Simulation summary

At the HSE06 level, ScSe5 (Cmcm) shows a calculated band gap of 0.00 eV.